Simulation summary

Task: estimate the DFT-HSE06 result for Na2PdH2 [I4/mmm].
Answer: calculated band gap 0.00 eV

Task: estimate the DFT-HSE06 result for monoclinic ZnSbF5 [#15].
Answer: calculated band gap 5.89 eV

Task: estimate the DFT-r2SCAN result for monoclinic lithium strontium neptunium selenide (Li2SrNpSe4) [#10].
Answer: calculated band gap 1.01 eV

Task: estimate the GW (G0W0 from r2SCAN) result for RbCaAs [P4/nmm].
Answer: calculated band gap 2.58 eV

Task: estimate the DFT-r2SCAN result for monoclinic Al2Au2SeS3 [#5].
Answer: calculated band gap 2.24 eV

Task: estimate the DFT-HSE06 result for rhombohedral AuSbSe2 [#166].
Answer: calculated band gap 0.87 eV

Q: What does DFT-HSE06 give for triclinic ZnLiBO3 [#2]?
A: The calculated band gap is 5.55 eV.

Task: estimate the DFT-HSE06 result for monoclinic InSeCl [#14].
Answer: calculated band gap 2.90 eV

Q: What does DFT-HSE06 give for orthorhombic Pd2AuIn intermetallic [#51]?
A: The calculated band gap is 0.00 eV.

Task: estimate the DFT-HSE06 result for double perovskite OsBa2NaO6.
Answer: calculated band gap 1.12 eV

Task: estimate the DFT-HSE06 result for Zr2TiNi4As4 [Pm].
Answer: calculated band gap 0.00 eV

Q: What does r2SCAN+rVV10 give for V2Se3S [P-6m2]?
A: The calculated band gap is 0.00 eV.